First-principles data

- Y6ZnSi2 (Immm, no. 71): r2SCAN resistivity times mean free path along worst axis 68.7 ×10⁻¹⁶ Ω m²
- Ca2Pt3AgZn4 (P-4m2): r2SCAN resistivity times mean free path along worst axis 16.5 ×10⁻¹⁶ Ω m²
- Sr3Mg7Au4 (C2/m): r2SCAN resistivity times mean free path along worst axis 28.8 ×10⁻¹⁶ Ω m²
- SrPtAgAl5 (Imm2, no. 44): r2SCAN resistivity times mean free path along worst axis 19.4 ×10⁻¹⁶ Ω m²
- NiTi2S4 (Cm, no. 8): r2SCAN resistivity times mean free path along worst axis 427 ×10⁻¹⁶ Ω m²
- Sc3NiSi3 (C2/m, no. 12): r2SCAN resistivity times mean free path along worst axis 31.8 ×10⁻¹⁶ Ω m²
- SrRhPdSn2 (I-4m2, no. 119): r2SCAN resistivity times mean free path along worst axis 20.0 ×10⁻¹⁶ Ω m²
- Sr2IrZn3 (Fmmm): r2SCAN resistivity times mean free path along worst axis 47.8 ×10⁻¹⁶ Ω m²
- LaZr2Ag (P4mm): r2SCAN resistivity times mean free path along worst axis 23.0 ×10⁻¹⁶ Ω m²
- SrAg2Al2 (I4/mmm, no. 139): r2SCAN resistivity times mean free path along worst axis 17.6 ×10⁻¹⁶ Ω m²
- La4Ga2Sn5 (P2/m, no. 10): r2SCAN resistivity times mean free path along worst axis 42.5 ×10⁻¹⁶ Ω m²
- Pt3In2Sn (Cmcm, no. 63): r2SCAN resistivity times mean free path along worst axis 17.3 ×10⁻¹⁶ Ω m²